compound  symmetry  case  functional  remark  result
zinc-blende ZnTe  -  Ti_Zn center, lowest formation energy configuration for each q  DD-r²SCAN  not checked against measurements  Ω_rel at q = 0 11.5 Å3; biaxial strain coefficient of the formation energy, (001) plane, tensile strain positive, charge state q = 0 -33 meV/%; formation energy change per unit tensile strain under [110] uniaxial stress, defect charge 0 -17 meV/%
As substitutional at the Ga site of freestanding single-layer GaS  -  -  HSE  such values missed their lab check  E(0/1-) - E_VBM 2.61 eV; E_CBM - E(0/1-) 0.63 eV; (0/-1) transition level referenced to vacuum -4.17 eV
β-Si3N4(10-10) with 4.5 NH2 and 4.5 NH per nm²  -  etch step (*N)3SiF + HF(g) + NH3(g) → (*N)2SiF2 + *NH + NH3(g) (HF breaking the Si-N back bond, with NH3 as the proton's relay), 1.32 nm² cell  r²SCAN+rVV10  not checked against measurements  coadsorption energy E_coads of both reactant molecules (negative = bound) -1.49 eV; overall reaction energy (isolated reactants to isolated products) -0.41 eV; energy of reaction for the most favourable site examined, with reactants and products at infinite separation -0.69 eV; ΔE (separated reactants → adsorbed products) -0.86 eV
hafnon (hafnium silicate)  -  Si_Hf-Si_Hf, C1 geometry, q = +2  HSE06 at r²SCAN's lattice  further local modes may be missing  Si–O separation averaged over 2 neighbouring O atoms around the defect's other Si atom 1.597 Å; ⟨d(Si–O)⟩ over 3 O neighbors of one of the defect's two Si atoms 1.612 Å
non-crystalline In–Ga–Zn oxide with [In]:[Ga]:[Zn] = 1:4:1  -  O atom (bonded to 1 In, 1 Ga and 2 Zn; 3.32 Å from the defect) at an O vacancy holding one H (charge -1; as H on metal; the missing O was bonded to 2 Ga; nearest metals Ga at 1.9 Å, Ga at 2.3 Å, Zn at 2.6 Å, Ga at 2.9 Å and Zn at 3.0 Å)  r²SCAN  not checked against measurements; a learned potential made the glass; metals trap two of the electrons, and in HSE06 such forms are almost never as stable as charge +1; without the cell's charged background, about 0.2 eV higher per unit of positive charge; with the core hole its sign may differ  initial-state O 1s core-level shift (CLS) from the mean O binding energy in the defect-free film -0.40 eV; O 1s binding energy shift in the initial-state approximation, relative to the same atom without the defect 0.08 eV
hydroxylated HfO2 (monoclinic) (-111), 2.3 terminal + 2.3 bridging OH/nm^2  -  reaction O-H* + V(NMe2)4 → O-V(NMe2)3* + HNMe2 (first ligand exchange), in-plane supercell area 1.31 nm²  transition-state theory on HSE06-D3(BJ)//r²SCAN+rVV10  r2SCAN+rVV10 missed its lab check on barriers; a lower path may exist  log10 of the rate constant in s⁻¹ from the adsorbed state at 100 °C 9.2; log10 of the rate constant in s⁻¹ from the adsorbed state at 200 °C 9.9; log10 of the rate constant in s⁻¹ from the adsorbed state at 300 °C 10.4; log10 of the rate constant in s⁻¹ from the adsorbed state at 400 °C 10.7
MgO  Fm-3m  Al on Mg's site next to F on O's site, charge 0  r²SCAN  such values missed their lab check  initial-state contribution to the O 1s XPS binding-energy shift from the pristine crystal, averaged over 2 atoms 2.5 Å from the defect centre 0.01 eV; initial-state contribution to the O 1s XPS binding-energy shift from the pristine crystal, averaged over 2 atoms 2.7 Å from the defect centre -0.06 eV; initial-state O 1s core-level shift ΔEB with respect to the perfect crystal for the atom at 3.3 Å from the defect centre 0.62 eV; initial-state O 1s core-level binding energy shift relative to the pristine crystal, averaged over 2 atoms at 3.6 Å from the defect center (lower value of 2 inequivalent site types at that distance) -0.21 eV; average initial-state O 1s core-level shift (CLS, binding-energy scale) from pristine bulk for 2 atoms in the shell 3.6 Å from the defect center, higher in value of the shell's 2 environments -0.03 eV
Cd–Te oxidation by H2O2(aq) in CdTe modeled as the Cd(OH)(H2O)2-TeH cluster  -  3 additional explicit water molecules, 1 M etchant, stepwise oxidation  PBE0-D3(BJ)/SMD//B3LYP-D4  this method missed its lab check; a structure keeps a stray imaginary mode; includes the metal's uptake of water; the metal may hold too few waters  Gibbs energy of the third intermediate relative to the separated reactants (with the bond whole and a new group other than water on the metal after the oxidant has split, 25 °C) -182.3 kJ/mol; Gibbs energy of the fourth transition state relative to the separated reactants (Te-O forms and 2 H transfers, 25 °C) -171.4 kJ/mol; Gibbs energy of the fourth intermediate relative to the separated reactants (with the bond whole and a new group other than water on the metal after the oxidant has split, 25 °C) -173.3 kJ/mol; free energy of the fifth transition state (hydrogen transfer) with respect to the isolated reactants at 25 °C -181.7 kJ/mol; Gibbs energy of the fifth intermediate relative to the separated reactants (with the bond whole and a new group other than water on the metal after the oxidant has split, 25 °C) -188.5 kJ/mol; Gibbs energy of the sixth transition state relative to the separated reactants (2 H transfers, 25 °C) -168.5 kJ/mol